Calculated properties

cubic NSc2 (100) (Fd-3m, no. 227)
functional: r2SCAN meta-GGA
surface energy: 1.29 J m-2

monoclinic GeS3Si (100) (P2_1/c, no. 14)
functional: r2SCAN+rVV10
surface energy: 0.14 J m-2

Ti4GeSi3 (P21/m), (011) surface
functional: GGA-PBEsol
surface energy: 2.06 J m-2

rhombohedral Cu5Ge (11-23) (R32, no. 155)
functional: GGA-PBEsol
surface energy: 1.43 J m-2

monoclinic Cr2NbO8 (001) (C2/m, no. 12)
functional: r2SCAN+rVV10
surface energy: 0.21 J m-2

VS2 (P63/mmc), (0001) surface
functional: r2SCAN+rVV10
surface energy: 0.20 J m-2

HfRuSb (F-43m), (331) surface
functional: r2SCAN meta-GGA
surface energy: 1.57 J m-2

Heusler Co2GeMn (110)
functional: r2SCAN meta-GGA
surface energy: 2.06 J m-2

monoclinic Ge7HfS48Si16 (110) (C2, no. 5)
functional: r2SCAN meta-GGA
surface energy: 0.46 J m-2

hexagonal GaPtU (11-21) (P-62m, no. 189)
functional: r2SCAN meta-GGA
surface energy: 1.34 J m-2

trigonal CCaLa2 (10-10) (P-3m1, no. 164)
functional: r2SCAN meta-GGA
surface energy: 0.69 J m-2

monoclinic BeHf4O32Sr23 (001) (Cm, no. 8)
functional: GGA-PBEsol
surface energy: 0.65 J m-2

monoclinic C16OsSi15 (010) (Cm, no. 8)
functional: r2SCAN meta-GGA
surface energy: 2.58 J m-2

orthorhombic AgCaMg (210) (Pnma, no. 62)
functional: r2SCAN+rVV10
surface energy: 0.84 J m-2

orthorhombic Cs3Hg4 (112) (Immm, no. 71)
functional: r2SCAN+rVV10
remark: perhaps lowered by a distortion
surface energy: 0.19 J m-2

tetragonal Ni4Sc3Ti (104) (P4/mmm, no. 123), no spin
functional: r2SCAN meta-GGA
surface energy: 1.54 J m-2

hexagonal CdHf4N3 (10-10) (P6_3/mmc, no. 194)
functional: r2SCAN meta-GGA
surface energy: 1.94 J m-2

monoclinic CdCu2GeS2Se2 (100) (C2, no. 5)
functional: r2SCAN meta-GGA
remark: may be polar
surface energy: 0.89 J m-2

tetragonal Se4V5 (100) (I4/m, no. 87)
functional: GGA-PBEsol
surface energy: 0.75 J m-2

CaLa2TiO6 (P21/c), (010) surface
functional: r2SCAN+rVV10
surface energy: 1.18 J m-2

tetragonal HfISe (100) (P4_2/mmc, no. 131)
functional: r2SCAN+rVV10
surface energy: 0.41 J m-2

orthorhombic Ge5Y2 (112) (Pmmn, no. 59)
functional: r2SCAN meta-GGA
surface energy: 0.84 J m-2

cubic GaTi2W (311) (Fm-3m, no. 225)
functional: r2SCAN meta-GGA
surface energy: 2.46 J m-2

V6Si5 (Ibam), (001) surface
functional: r2SCAN meta-GGA
surface energy: 2.25 J m-2